Calculated properties

Within r²SCAN+rVV10//rev-vdW-DF2, the reaction Mo((CH3)3CN)2* + O* → Mo(CH3C(CH2)(CH3)N)((CH3)3CN)* + OH* on Mo(111) (remark: the same calculation in rev-vdW-DF2 missed its lab check) is found to have a barrier height from the separately adsorbed reactants of 1.02 eV.
Within r²SCAN+rVV10//rev-vdW-DF2, the reaction Ru(dmpd)* + O* → Ru* + CH3C(CH2)CHC(CH2)(CH3)O* on Ru(10-15) (dmpd: 2,4-dimethylpentadienyl) (remark: the same calculation in rev-vdW-DF2 missed its lab check; a much lower path may exist; an earlier saddle may be higher) is found to have a barrier height from the separately adsorbed reactants of 2.38 eV.